DFT results

Q: What does harmonic transition-state theory on optB88-vdW//rev-vdW-DF2 give for the elementary step CHCHCHC(ad) → CHCHC(ad) + CH(ad) on TiSi(210) terminated by Si atoms (axis order b < c < a) (remark: the same calculation in rev-vdW-DF2 missed its lab check on barriers)?
A: The log₁₀ of the forward rate constant k_f (s⁻¹) at 200 °C is -3.3, the log₁₀ of the forward rate constant k_f (s⁻¹) at 300 °C is -0.4, the log₁₀ of the forward rate constant k_f (s⁻¹) at 400 °C is 1.7 and the 300 °C reverse rate constant per site at unit coverages, log10(k/s⁻¹) is 3.1.

Task: estimate the harmonic transition-state theory on optB88-vdW//rev-vdW-DF2 result for ring-opening of surface-bound cyclo[C(CC)CCHCHCH] into CCHCHCHCCC* on the aluminum/nickel-terminated (110) facet of NiAl (remark: the same calculation in rev-vdW-DF2 missed its lab check on barriers).
Answer: log₁₀ of the forward rate constant k_f (s⁻¹) at 200 °C -2.3, log₁₀ of the forward rate constant k_f (s⁻¹) at 300 °C 0.5, log₁₀ of the forward rate constant k_f (s⁻¹) at 400 °C 2.5 and log10(k_−1/s⁻¹), reverse step, T = 300 °C 5.6